First-principles data

Crystal & Case & Theory & Remark & Result \\
\hline
InGaZnO$_{4}$ quenched into the amorphous state at 270 K ps⁻¹ & O atom (bonded to 2 Ga and 2 Zn; 2.70 Å from the defect) at an O vacancy (charge 0; the missing O was bonded to 1 In and 3 Zn; nearest metals In at 1.4 Å, Zn at 1.7 Å, Zn at 2.1 Å, Zn at 2.4 Å and Ga at 3.7 Å) & HSE06 on r²SCAN geometries & such values missed their lab check; a learned potential made the glass & oxygen-17 quadrupolar coupling C_Q -2.68 MHz \\
amorphous 4:2:3 indium-gallium-zinc oxide & O atom (bonded to 2 In and 1 Ga at 1.87 to 2.39 Å), undefected host, quenched structure no. 4 & r2SCAN & such values missed their lab check; a learned potential made the glass; the sign means little, as η is near 1 & oxygen-17 quadrupolar coupling C_Q 3.20 MHz; quadrupolar asymmetry 0.94 \\
amorphous 3:1:2 indium-gallium-zinc oxide & O atom (bonded to 1 In, 1 Ga and 2 Zn at 1.87 to 2.20 Å) (the higher in coupling of 2 such), undefected host, quenched structure no. 6 & LAK on r²SCAN geometries & such values missed their lab check; a learned potential made the glass & oxygen-17 quadrupolar coupling C_Q 1.87 MHz \\
amorphous In-Ga-Zn oxide (In:Ga:Zn = 10:1:1) & O atom (bonded to 4 In; 2.97 Å from the defect) at interstitial H (charge -1; as a hydroxyl; nearest metals Zn at 2.5 Å, In at 2.6 Å, In at 2.7 Å, In at 3.4 Å and In at 3.6 Å) & HSE06 on r²SCAN geometries & such values missed their lab check; a learned potential made the glass; it may ionize in a larger cell; metals trap two of the electrons, and in HSE06 such forms are almost never as stable as charge +1; includes a lasting rearrangement of the glass & oxygen-17 quadrupolar coupling C_Q -2.55 MHz \\
amorphous 3:1:1 indium-gallium-zinc oxide & O atom (bonded to 2 In and 1 Ga; 3.48 Å from the defect) at an O vacancy (charge 0; the missing O was bonded to 2 In and 1 Zn; nearest metals In at 1.3 Å, In at 2.2 Å, Zn at 2.8 Å, Ga at 3.2 Å and In at 3.5 Å) & HSE06 on r²SCAN geometries & such values missed their lab check; a learned potential made the glass; includes a lasting rearrangement of the glass & oxygen-17 quadrupolar coupling C_Q 4.72 MHz \\